At the B3LYP-D4/C-PCM level, the second transition state in the aqueous cleavage of the B-O bond of BF2-OSi(OH)3 (a cluster model of borosilicate glass) by F⁻ (3 further explicit waters, etchant at 1 mol/L, associative path; at this point: B-F forms, B-O breaks and H transfer) (remark: the vibrations don't confirm a saddle) shows a length of the B–O bond to the leaving group of 2.766 angstrom, an imaginary-mode frequency νi (magnitude) of 22 1/cm, an interatomic distance r(B-F) for the developing bond of 4.284 angstrom and a bond angle between the attacking and departing groups of 34 degrees.
At the B3LYP-D4/C-PCM level, the third transition state in the aqueous cleavage of the B-O bond of B(OH)2-OSi(OH)3 (a cluster model of borosilicate glass) by acid hydrolysis with H3O⁺ (4 further explicit waters, etchant at 1 mol/L, associative path; at this point: B-O breaks and H transfer) shows a length of the B–O bond to the leaving group of 1.856 angstrom and an imaginary-mode frequency νi (magnitude) of 198 1/cm.
According to B3LYP-D4/C-PCM, the intermediate in the aqueous cleavage of the B-O bond of BF2-OSi(OH)3 (a cluster model of borosilicate glass) by F⁻ with NH4⁺ (3 further explicit waters, etchant at 1 mol/L, its parts already together, associative path; at this point: adduct) has a length of the B–O bond to the leaving group of 1.447 angstrom.
According to B3LYP-D4/C-PCM, the first intermediate in the aqueous cleavage of the B-O bond of B(OH)F-OSi(OH)3 (a cluster model of borosilicate glass) by F⁻ with NH4⁺ (3 further explicit waters, etchant at 1 mol/L, its parts already together, associative path; at this point: adduct) has a length of the B–O bond to the leaving group of 1.437 angstrom.
At the B3LYP-D4/C-PCM level, the first transition state in the aqueous cleavage of the B-O bond of B(OH)F-OSi(OH)3 (a cluster model of borosilicate glass) by HF2⁻ with NH4⁺ (3 further explicit waters, etchant at 1 mol/L, its parts already together, associative path; at this point: B-F forms) shows a length of the B–O bond to the leaving group of 1.380 angstrom, an imaginary-mode frequency νi (magnitude) of 244 1/cm, an interatomic distance r(B-F) for the developing bond of 1.987 angstrom and a bond angle between the attacking and departing groups of 99 degrees.
According to B3LYP-D4/C-PCM, the intermediate in the aqueous cleavage of the B-O bond of B(OH)2-OSi(OH)3 (a cluster model of borosilicate glass) by water (1 further explicit water, in pure water, associative path; at this point: adduct) has a length of the B–O bond to the leaving group of 1.446 angstrom.